Simulation summary

| Formula | Symmetry | System | Method | Remark | Result |
|---|---|---|---|---|---|
| SnPb3Se4 | Cmmm | +0.75% biaxial strain in the (001) plane | CHGNet 0.3.0 (machine-learned potential) | - | energy relative to the unstrained structure 0.244 meV per atom; mean biaxial stress (tension positive) 0.188 GPa |
| SnTe2 | #227 | under biaxial strain of +3% in the (001) plane, other dimensions fixed | r²SCAN | doubtful: it includes the strain energy of another functional's geometry | energy relative to the unstrained structure -42.06 meV per atom |
| Sn2Cu3Ag3 | #6 | -1.5% (001) biaxial strain | revPBE | doubtful | energy relative to the unstrained structure 3.423 meV per atom |
| Ge2Bi2SeTe4 | Cm | +1% biaxial strain in the (001) plane | PBEsol | - | energy relative to the unstrained structure 1.400 meV per atom; mean biaxial stress (tension positive) 0.824 GPa |
| ordered In0.8Al0.2As | #8 | +3% axial strain in the [010] direction | PET-OMAD-S (machine-learned potential) | - | energy relative to the unstrained structure 5.200 meV per atom; uniaxial stress σ (positive in tension) 2.013 GPa |
| NbHf3O8 | #121 | under uniaxial strain of -1.5% in the [001] direction, other dimensions fixed | PBE | - | energy relative to the unstrained structure 2.524 meV per atom; uniaxial stress σ (positive in tension) -4.377 GPa |
| PbCsI3 | #127 | -4.5% (001) biaxial strain | PBEsol | - | energy relative to the unstrained structure 24.48 meV per atom; mean biaxial stress (tension positive) -2.111 GPa |
| Al2GaP2As | #44 | +1.5% shear deformation between [001] and [100] | r²SCAN | - | energy relative to the unstrained structure 0.973 meV per atom; τ_shear 0.983 GPa |
| CdZnSeTe | R3m | -1.2% biaxial strain in the (10-10) plane | r²SCAN | - | energy relative to the unstrained structure 2.110 meV per atom; mean biaxial stress (tension positive) -0.985 GPa |
| BiSb3Se2Te4 | #160 | under biaxial strain of +3% in the (0001) plane, other dimensions fixed | PBE+D3(BJ) | - | energy relative to the unstrained structure 16.48 meV per atom; mean biaxial stress (tension positive) 2.742 GPa |
| γ-Co2SiO4 | - | +2% axial strain in the [001] direction | MACE-MPA-0 (machine-learned potential) | - | energy relative to the unstrained structure 1.881 meV per atom; uniaxial stress σ (positive in tension) 2.955 GPa |
| Cs2LiLuCl6 | R-3m | +1.2% uniaxial strain along [11-20] | CHGNet 0.3.0+D3(BJ) (machine-learned potential) | - | energy relative to the unstrained structure 0.300 meV per atom; uniaxial stress σ (positive in tension) 0.273 GPa |
| CuPt-ordered Ga0.5Al0.5As | - | under uniaxial strain of +3.6% in the [0001] direction, other dimensions fixed | GFN1-xTB (tight binding) | - | energy relative to the unstrained structure 9.605 meV per atom; uniaxial stress σ (positive in tension) 3.598 GPa |
| ZrTiGe | #63 | -1.2% (001) biaxial strain | r2SCAN+SOC | doubtful: it includes the strain energy of another functional's geometry | energy relative to the unstrained structure 10.93 meV per atom |
| Fe3Co2Ni | Cmmm | +2% biaxial strain in the (001) plane | EAM (force field) | doubtful: it relaxed to a cell whose proportions differ from the given one's by over 8% | energy relative to the unstrained structure 2.935 meV per atom; mean biaxial stress (tension positive) 2.147 GPa |
| TiSnBa2O6 | #38 | -1.5% axial strain in the [010] direction | rigid-ion Morse (force field) | doubtful | energy relative to the unstrained structure 2.277 meV per atom; uniaxial stress σ (positive in tension) -3.674 GPa |
| Si5C3Ge2 | I-4m2 | +1.5% biaxial strain in the (001) plane | SevenNet-0 (machine-learned potential) | doubtful: it relaxed to a cell whose proportions differ from the given one's by over 8% | energy relative to the unstrained structure 3.194 meV per atom; mean biaxial stress (tension positive) 2.412 GPa |
| Sn2Si4CGe5 | P1 | +3% shear strain between [001] and [010] | PET-OMAD-S (machine-learned potential) | - | energy relative to the unstrained structure 2.595 meV per atom; τ_shear 1.284 GPa |
| CsReN2F2 | C2/c | +2% uniaxial strain along [100] | PBEsol | - | energy relative to the unstrained structure 0.712 meV per atom; uniaxial stress σ (positive in tension) 0.806 GPa |
| GaBP2 | #160 | -2% (0001) biaxial strain | PBE | - | energy relative to the unstrained structure 9.815 meV per atom; mean biaxial stress (tension positive) -5.014 GPa |
| WMoS2Se2 | P3m1 | +1% biaxial strain in the (0001) plane | CHGNet 0.3.0+D3(BJ) (machine-learned potential) | - | energy relative to the unstrained structure 2.343 meV per atom; mean biaxial stress (tension positive) 2.001 GPa |
| Cu3CdO4 | #6 | +3.6% (001) biaxial strain | r²SCAN | doubtful: it includes the strain energy of another functional's geometry | energy relative to the unstrained structure 8.521 meV per atom |
| GaAl2PAs2 | I-4m2 | +3% biaxial strain in the (001) plane, other dimensions held | PBE+D3(BJ) | - | energy relative to the unstrained structure 20.09 meV per atom; mean biaxial stress (tension positive) 4.600 GPa |
| GaAlAsSb | R3m | +2.4% biaxial strain in the (0001) plane, other dimensions held | PBE+D4 | - | energy relative to the unstrained structure 12.71 meV per atom; mean biaxial stress (tension positive) 3.063 GPa |